Relaxed structures from a DFT study of CpH adsorbed on Al-terminated D023-ZrAl3(110)

They can include metastable forms and reference structures, such as a clean host or a free molecule. Learned potentials proposed many of the starting structures, and made any amorphous part.

A slab (Al66C5H6Zr18), relaxed in rev-vdW-DF2 with the first 48 atoms held:
95
Lattice="12.1265 0 0 -0.2084 12.1247 0 0 0 25" pbc="T T F"
Al 6.063 0 6
Al 0.993 1.01 6
Al 8.05 2.021 6
Al 2.979 3.031 6
Al 10.036 4.042 6
Al 4.966 5.052 6
Al -0.104 6.062 6
Al 6.952 7.073 6
Al 1.882 8.083 6
Al 8.938 9.094 6
Al 3.869 10.104 6
Al 10.925 11.114 6
Al 3.529 0.505 7.417
Zr 10.662 1.439 7.417
Zr 5.437 2.602 7.417
Al 0.444 3.537 7.417
Al 7.502 4.546 7.417
Zr 2.508 5.481 7.417
Zr 9.41 6.644 7.417
Al 4.416 7.579 7.417
Al 11.474 8.588 7.417
Zr 6.481 9.523 7.417
Zr 1.256 10.685 7.417
Al 8.389 11.62 7.417
Al 6.063 0 8.834
Al 0.993 1.01 8.834
Al 8.05 2.021 8.834
Al 2.979 3.031 8.834
Al 10.036 4.042 8.834
Al 4.966 5.052 8.834
Al -0.104 6.062 8.834
Al 6.952 7.073 8.834
Al 1.882 8.083 8.834
Al 8.938 9.094 8.834
Al 3.869 10.104 8.834
Al 10.925 11.114 8.834
Zr 3.451 0.581 10.25
Al 10.584 1.516 10.25
Al 5.515 2.525 10.25
Zr 0.522 3.46 10.25
Zr 7.423 4.623 10.25
Al 2.43 5.558 10.25
Al 9.488 6.567 10.25
Zr 4.495 7.502 10.25
Zr 11.396 8.665 10.25
Al 6.403 9.599 10.25
Al 1.334 10.608 10.25
Zr 8.467 11.543 10.25
Al 6.063 0.001 11.586
Al 8.042 2.026 11.584
Al 10.031 4.049 11.584
Al -0.105 6.063 11.586
Al 1.886 8.079 11.585
Al 3.872 10.101 11.585
Al 1.003 1.022 11.717
Al 2.967 3.017 11.714
Al 4.98 5.064 11.737
Al 6.94 7.058 11.737
Al 8.952 9.106 11.714
Al 10.913 11.104 11.717
Zr 10.643 1.459 13.046
Zr 5.433 2.59 13.043
Zr 2.497 5.477 13.039
Zr 9.422 6.648 13.043
Zr 6.485 9.533 13.039
Zr 1.274 10.667 13.046
Al 3.465 0.553 13.411
Al 0.49 3.476 13.404
Al 7.384 4.661 13.423
Al 4.542 7.456 13.437
Al 11.425 8.65 13.411
Al 8.45 11.575 13.403
Al 8.027 2.041 14.235
Al 10.015 4.063 14.235
Al -0.102 6.063 14.229
Al 1.907 8.062 14.234
Al 3.89 10.08 14.234
Al 5.854 12.122 14.229
Al 0.992 1.012 14.524
Al 2.94 3.003 14.506
Al 8.966 9.133 14.506
Al 10.923 11.115 14.524
Al 4.883 4.98 14.738
Al 7.025 7.155 14.738
H 7.295 4.738 16.598
C 5.127 5.222 16.815
C 6.792 6.902 16.815
C 6.611 5.416 17.134
H 4.645 4.32 17.218
C 4.528 6.517 17.152
H 7.691 7.392 17.217
C 5.493 7.49 17.152
H 3.458 6.687 17.282
H 5.314 8.558 17.283
H 6.769 5.259 18.223

A slab (Al66C5H6Zr18), relaxed in rev-vdW-DF2 with the first 48 atoms held:
95
Lattice="12.1265 0 0 -0.2084 12.1247 0 0 0 25" pbc="T T F"
Al 6.063 0 6
Al 0.993 1.01 6
Al 8.05 2.021 6
Al 2.979 3.031 6
Al 10.036 4.042 6
Al 4.966 5.052 6
Al -0.104 6.062 6
Al 6.952 7.073 6
Al 1.882 8.083 6
Al 8.938 9.094 6
Al 3.869 10.104 6
Al 10.925 11.114 6
Al 3.529 0.505 7.417
Zr 10.662 1.439 7.417
Zr 5.437 2.602 7.417
Al 0.444 3.537 7.417
Al 7.502 4.546 7.417
Zr 2.508 5.481 7.417
Zr 9.41 6.644 7.417
Al 4.416 7.579 7.417
Al 11.474 8.588 7.417
Zr 6.481 9.523 7.417
Zr 1.256 10.685 7.417
Al 8.389 11.62 7.417
Al 6.063 0 8.834
Al 0.993 1.01 8.834
Al 8.05 2.021 8.834
Al 2.979 3.031 8.834
Al 10.036 4.042 8.834
Al 4.966 5.052 8.834
Al -0.104 6.062 8.834
Al 6.952 7.073 8.834
Al 1.882 8.083 8.834
Al 8.938 9.094 8.834
Al 3.869 10.104 8.834
Al 10.925 11.114 8.834
Zr 3.451 0.581 10.25
Al 10.584 1.516 10.25
Al 5.515 2.525 10.25
Zr 0.522 3.46 10.25
Zr 7.423 4.623 10.25
Al 2.43 5.558 10.25
Al 9.488 6.567 10.25
Zr 4.495 7.502 10.25
Zr 11.396 8.665 10.25
Al 6.403 9.599 10.25
Al 1.334 10.608 10.25
Zr 8.467 11.543 10.25
Al 6.067 0.008 11.587
Al 8.042 2.017 11.587
Al 10.026 4.044 11.582
Al -0.097 6.062 11.584
Al 1.883 8.076 11.584
Al 3.866 10.114 11.582
Al 0.993 1.011 11.701
Al 2.97 3.014 11.719
Al 4.982 5.064 11.72
Al 6.952 7.073 11.7
Al 8.954 9.112 11.719
Al 10.906 11.098 11.719
Zr 10.633 1.45 13.044
Zr 9.435 6.638 13.041
Zr 6.47 9.552 13.043
Zr 1.262 10.659 13.041
Zr 5.421 2.619 13.073
Zr 2.519 5.469 13.051
Al 3.456 0.549 13.364
Al 7.45 4.622 13.373
Al 4.505 7.488 13.446
Al 11.414 8.647 13.418
Al 8.444 11.566 13.418
Al 0.537 3.448 13.452
Al 6.053 0.017 14.24
Al 8.033 2.031 14.24
Al 10.048 4.043 14.234
Al -0.081 6.05 14.227
Al 1.893 8.059 14.227
Al 3.867 10.091 14.235
Al 0.971 0.976 14.481
Al 6.985 7.1 14.48
Al 8.949 9.108 14.533
Al 10.911 11.104 14.533
Al 2.982 2.968 14.666
Al 5.019 5.061 14.669
H 5.601 2.536 16.591
C 3.415 2.915 16.785
C 5.022 4.679 16.792
C 2.75 4.187 16.926
C 3.691 5.22 16.927
H 1.67 4.333 16.972
H 3.444 6.281 16.971
C 4.884 3.188 17.11
H 2.947 2.002 17.165
H 5.876 5.229 17.199
H 5.033 3.046 18.204

A slab (Al66C5H6Zr18), relaxed in rev-vdW-DF2 with the first 48 atoms held:
95
Lattice="12.1265 0 0 -0.2084 12.1247 0 0 0 25" pbc="T T F"
Al 6.063 0 6
Al 0.993 1.01 6
Al 8.05 2.021 6
Al 2.979 3.031 6
Al 10.036 4.042 6
Al 4.966 5.052 6
Al -0.104 6.062 6
Al 6.952 7.073 6
Al 1.882 8.083 6
Al 8.938 9.094 6
Al 3.869 10.104 6
Al 10.925 11.114 6
Al 3.529 0.505 7.417
Zr 10.662 1.439 7.417
Zr 5.437 2.602 7.417
Al 0.444 3.537 7.417
Al 7.502 4.546 7.417
Zr 2.508 5.481 7.417
Zr 9.41 6.644 7.417
Al 4.416 7.579 7.417
Al 11.474 8.588 7.417
Zr 6.481 9.523 7.417
Zr 1.256 10.685 7.417
Al 8.389 11.62 7.417
Al 6.063 0 8.834
Al 0.993 1.01 8.834
Al 8.05 2.021 8.834
Al 2.979 3.031 8.834
Al 10.036 4.042 8.834
Al 4.966 5.052 8.834
Al -0.104 6.062 8.834
Al 6.952 7.073 8.834
Al 1.882 8.083 8.834
Al 8.938 9.094 8.834
Al 3.869 10.104 8.834
Al 10.925 11.114 8.834
Zr 3.451 0.581 10.25
Al 10.584 1.516 10.25
Al 5.515 2.525 10.25
Zr 0.522 3.46 10.25
Zr 7.423 4.623 10.25
Al 2.43 5.558 10.25
Al 9.488 6.567 10.25
Zr 4.495 7.502 10.25
Zr 11.396 8.665 10.25
Al 6.403 9.599 10.25
Al 1.334 10.608 10.25
Zr 8.467 11.543 10.25
Al 6.064 0.001 11.585
Al 8.044 2.024 11.585
Al 10.032 4.046 11.586
Al -0.104 6.062 11.585
Al 1.889 8.077 11.586
Al 3.873 10.101 11.585
Al 1.004 1.018 11.717
Al 2.966 3.015 11.72
Al 4.98 5.066 11.739
Al 6.938 7.061 11.736
Al 8.954 9.106 11.719
Al 10.916 11.102 11.717
Zr 10.642 1.456 13.043
Zr 5.431 2.591 13.049
Zr 2.494 5.473 13.039
Zr 6.486 9.542 13.031
Zr 1.278 10.661 13.05
Zr 9.418 6.647 13.05
Al 3.465 0.548 13.411
Al 0.49 3.471 13.404
Al 7.381 4.662 13.412
Al 4.524 7.472 13.381
Al 11.426 8.648 13.41
Al 8.454 11.573 13.408
Al 6.064 -0.001 14.228
Al 8.032 2.041 14.235
Al 10.016 4.054 14.237
Al -0.103 6.058 14.229
Al 1.902 8.06 14.244
Al 3.894 10.076 14.245
Al 0.993 1.009 14.52
Al 2.932 2.988 14.52
Al 8.976 9.132 14.52
Al 10.924 11.111 14.521
Al 4.869 4.951 14.746
Al 7.034 7.175 14.725
C 5.323 5.541 16.615
C 6.279 6.77 16.581
H 3.101 5.706 16.886
H 5.803 4.679 17.106
C 5.435 7.894 17.067
H 5.79 8.928 17.102
H 7.19 6.641 17.201
C 4.047 6.005 17.379
C 4.206 7.5 17.45
H 3.435 8.165 17.845
H 3.994 5.577 18.401
